Simulation summary

TiTaCu₅Pt [Pmm2, #25] (-3.6% biaxial strain in the (001) plane) was studied in r2SCAN meta-GGA, where its near-Fermi-level density of states (DOS, window half-width ≈ 0.2 eV) equals 0.638 states/eV per atom and its average in-plane stress (σ_xx + σ_yy)/2 (tensile > 0) equals -9.309 GPa.
Within r2SCAN-L, La₂NiAl₄Ge₂ [I4/mmm, #139] (+2.4% biaxial strain in the (100) plane) is found to have a near-Fermi-level density of states (DOS, window half-width ≈ 0.2 eV) of 0.530 states/eV per atom.
Within r2SCAN meta-GGA, PuRhAl [P6̄2m, #189] (remark: not the ground state) is found to have a near-Fermi-level density of states (DOS, window half-width ≈ 0.2 eV) of 1.190 states/eV per atom, a spin polarisation near the Fermi level of 36.01 % and a highest spin moment of any atom of 5.023 μ_B.
CaMgCoGa2 [P4/mmm] was studied in DFT (PBEsol), where its near-Fermi-level density of states (DOS, window half-width ≈ 0.2 eV) equals 0.749 states/eV per atom, its spin polarisation near the Fermi level equals -0.92 % and its highest spin moment of any atom equals 0.137 μ_B.